DFT results

* Ba$_2$RhO$_5$ (#62): DFT-r2SCAN turn angle per unit length of the magnetic spiral 269 ° per nm, spin-spiral period length 2π/q 13 Å, deviation from collinearity of the nearest mutually rotated spins in the spin spiral 77 deg
* Zn$_3$Co$_2$MnO$_6$ (#6): r2SCAN+U turn angle per unit length of the magnetic spiral 292 ° per nm, spin-spiral period length 2π/q 12 Å, deviation from collinearity of the nearest mutually rotated spins in the spin spiral 85 deg
* Li$_3$Mg$_2$Ni$_2$RuO$_8$ (#35): r2SCAN+U turn angle per unit length of the magnetic spiral 377 ° per nm, spin-spiral period length 2π/q 10 Å, deviation from collinearity of the nearest mutually rotated spins in the spin spiral 78 deg